Simulation summary

Q: What does GAM give for a (100) slab of WRh₂Co (~8 Å thick ({0001} of the parent hexagonal lattice), outermost Co replaced by Cu) (remark: doubtful: a missing or small moment may come from starting with too little spin, or none)?
A: The E_vac − EF is 4.95 eV.

Q: What does r2SCAN give for Rh6CuNiAl4 in I4/mmm?
A: The density of states within about 0.4 eV of the Fermi energy is 0.512 states/eV per atom, the DOS spin polarization near EF is -23.27 %, the largest local spin magnetic moment μ_spin is 1.108 μB and the ΔH_mix relative to Rh₃CuAl₂ (P4/mmm) and Rh₃NiAl₂ (P4/mmm) is -0.183 meV per atom.

Task: estimate the HSE06 result for the (001) surface of Np in Pnma (8.3 Å film).
Answer: E_vac − EF 2.98 eV

Task: estimate the PBEsol result for a (010)-oriented triclinic Ti₂TaNb₃ surface in P-1, triclinic (5.3 Å slab).
Answer: density of states within about 0.2 eV of the Fermi energy 1.772 states/eV per atom